Q: What does DFT (PBEsol) give for triangular Co islands of 15 atoms on the (0001) surface of cobalt (space group No. 194) (unreconstructed, one layer high on the crystal's own sites, 6×6 cell, one bounded by A steps (square microfacets) and one by B steps (triangular microfacets)) (remark: not checked against measurements; includes the corners and the periodic images)?
A: The E(A-step island) − E(B-step island) is 691 meV and the energy difference between A-step and B-step islands (EA − E_B) per atomic spacing of perimeter is 42.1 meV.

Q: What does RPBE on rescaled PBEsol geometries give for triangular Rh islands of 6 atoms on the (111) surface of rhodium (space group No. 225) (unreconstructed, one layer high on the crystal's own sites, 6×6 cell, one bounded by A steps (square microfacets) and one by B steps (triangular microfacets)) (remark: not checked against measurements; includes the corners and the periodic images)?
A: The E(A-step island) − E(B-step island) is 278 meV and the energy difference between A-step and B-step islands (EA − E_B) per atomic spacing of perimeter is 26.8 meV.